First-principles data

According to r²SCAN+SOC, YCu$_{4}$ (space group Fmmm) has a DOS near E$_{F}$ (about ±0.4 eV) of 0.435 states/eV per atom.
At the HSE level, substitutional Au on the Pt site (site 2 of 4) in TiPt$_{4}$Ni$_{3}$Si$_{8}$ (space group Pm) (1-in-8 replacement) shows a DOS near E$_{F}$ (about ±0.4 eV) of 0.289 states/eV per atom.
At the DFT-LDA level, substitutional Ir on the Co site in CoPdGe$_{4}$ (space group R-3m) (1-in-4 replacement) shows a DOS near E$_{F}$ (about ±0.4 eV) of 0.392 states/eV per atom.
At the GGA-PBEsol level, Pd$_{2}$In$_{3}$ (space group P-3m1) shows a DOS near E$_{F}$ (about ±0.4 eV) of 0.277 states/eV per atom.
At the HSE level, La substituting for Ba in BaSbAs (space group P21/m) (1 in 8) shows a DOS near E$_{F}$ (about ±0.4 eV) of 0.221 states/eV per atom.
At the MS1 level, Ta$_{5}$MoIr$_{6}$ (space group Pm) shows a DOS near E$_{F}$ (about ±0.4 eV) of 0.681 states/eV per atom.
According to HSEsol, a neutral Ni vacancy in IrPdNi2Si2 (space group P4mm) (24-atom cell) has a DOS near E$_{F}$ (about ±0.4 eV) of 0.285 states/eV per atom.
According to DFT-LDA, AlB2-type ScB$_{2}$ (space group P6/mmm) has a DOS near E$_{F}$ (about ±0.4 eV) of 0.294 states/eV per atom.
According to r²SCAN+D3(BJ), substitutional Zn on the Al site (8-fold site) in Y$_{3}$ScAl$_{4}$ (space group P4/mmm) (1-in-16 replacement) has a DOS near E$_{F}$ (about ±0.4 eV) of 0.438 states/eV per atom.
According to r²SCAN, substitutional Li on the Ga site (site 2 of 3) in Ba$_{2}$Pt$_{3}$PdGa$_{4}$ (space group C222) (1-in-12 replacement) has a DOS near E$_{F}$ (about ±0.4 eV) of 0.483 states/eV per atom.
According to r²SCAN+SOC, a neutral Ti-on-Hf antisite (site 1 of 4) in Hf$_{7}$TiC$_{8}$ (space group C2/m) (supercell of 32 atoms) has a DOS near E$_{F}$ (about ±0.4 eV) of 0.129 states/eV per atom.
According to TM, Zr2Nb2WC5 (space group Cm) has a DOS near E$_{F}$ (about ±0.4 eV) of 0.308 states/eV per atom.